Within DFT-PBEsol, Mg3YTe4 in Cmmm ((001) biaxial strain, ε = +3%) is found to have a volume of 27.8 Å³ per atom.
Within GFN1-xTB (tight binding), Ti2V2C3 in R3m (at 12 GPa) is found to have a volume of 9.5 Å³ per atom.